ωB97M-V with measured sublimation enthalpies predicts that the reaction Ir(hfac)(CO)2(g) + 15/4 O2(g) → Ir(s) + 5/2 CF2O(g) + 9/2 CO2(g) + HF(g) (hfac: hexafluoroacetylacetonate) (remark: this method missed its lab check) has a reaction enthalpy ΔH at T = 298 K of -17.10 eV.
CCSD(T) with measured sublimation enthalpies gives the reaction Rh(hfac)(CO)2(g) + 3/4 Al(CH3)3(g) → Rh(s) + 3/4 Al(hfac)(CH3)2(g) + 1/2 CF3CHO(g) + 1/2 C2H4(g) + 2 CO(g) (hfac: hexafluoroacetylacetonate) a reaction enthalpy ΔH at T = 298 K of -0.51 eV.
ωB97M(2) with measured sublimation enthalpies gives the heterogeneous reaction W(CH3)6(gas) + 3 H2(gas) → W(solid) + 6 CH4(gas) (remark: the same calculation in ωB97M-V missed its lab check) a reaction enthalpy ΔH at T = 298 K of -7.15 eV.
ωB97M(2) with measured sublimation enthalpies and rev-vdW-DF2's formation energy of the solid gives the gas-to-solid reaction forming one ScSi(s) from ScI3(g) and 5/2 SiH3Cl(g), with 3/2 SiI2(g), 5/2 H2(g) and 5/2 HCl(g) as by-products (remark: the same calculation in ωB97M-V missed its lab check) a reaction enthalpy ΔH at T = 298 K of 4.09 eV.
CCSD(T) with measured sublimation enthalpies and rev-vdW-DF2's formation energy of the solid gives the gas-to-solid reaction forming one NiSi2(s) from Ni(CH2CHCH2)2(g) and 14/15 Si3H8(g), with 4/5 SiH3CH2CHCH2(g), 9/5 C2H4(g) and 29/15 H2(g) as by-products a reaction enthalpy ΔH at T = 298 K of -2.40 eV.
ωB97M(2) with measured sublimation enthalpies predicts that the reaction 1/2 [Cu(Me-amd)]2(g) + Al(CH3)3(g) → Cu(s) + Al(Me-amd)(CH3)2(g) + CH3(g) (Me-amd: N,N'-dimethylacetamidinate) (remark: the same calculation in ωB97M-V missed its lab check) has a reaction enthalpy ΔH at T = 298 K of 0.07 eV.
ωB97M-V with measured sublimation enthalpies and rev-vdW-DF2's formation energy of the solid predicts that the overall reaction MoF6(g) + 4 SiH3N(CH3)2(g) = MoSi2(s) + 2 SiHF3(g) + 4 HN(CH3)2(g) + 3 H2(g) (remark: this method missed its lab check) has a reaction enthalpy ΔH at T = 298 K of -9.06 eV.
ωB97M(2) with measured sublimation enthalpies predicts that the overall reaction Pt(CH3)2(CO)2(g) + 2 N2O(g) → Pt(s) + 4 CO(g) + 3 H2(g) + 2 N2(g) (remark: the same calculation in ωB97M-V missed its lab check) has a reaction enthalpy ΔH at T = 298 K of -3.65 eV.
CCSD(T) with measured sublimation enthalpies and rev-vdW-DF2's formation energy of the solid gives the reaction 5 MoCl5(g) + 34/3 SiH3CH3(g) → Mo5Si3(s) + 25/3 SiCl3CH3(g) + 31/2 H2(g) + 3 CH4(g) a reaction enthalpy ΔH at T = 298 K of -31.36 eV.
ωB97M-V with measured sublimation enthalpies and rev-vdW-DF2's formation energy of the solid gives the balanced reaction 5 Ti(CH3)Cl3 + 27 SiHCl3 → Ti5Si3 + 24 SiCl4 + 11 H2 + 5 CH4 (solid Ti5Si3, all other species gaseous) (remark: this method missed its lab check) a reaction enthalpy ΔH at T = 298 K of -7.27 eV.
ωB97M(2) with measured sublimation enthalpies gives the reaction Co(iPr-amd)2(g) + 24 N2O(g) → Co(s) + 12 CO2(g) + 4 HCN(g) + 15 H2(g) + 24 N2(g) (iPr-amd: N,N'-diisopropylacetamidinate) (remark: the same calculation in ωB97M-V missed its lab check) a reaction enthalpy ΔH at T = 298 K of -62.09 eV.
CCSD(T) with measured sublimation enthalpies predicts that the reaction MoO2(acac)2(g) + Al(CH3)3(g) → Mo(s) + Al(acac)(CH3)2(g) + 1/2 CH3C(O)CHCCH2(g) + 7/2 HCHO(g) (acac: acetylacetonate) has a reaction enthalpy ΔH at T = 298 K of 2.76 eV.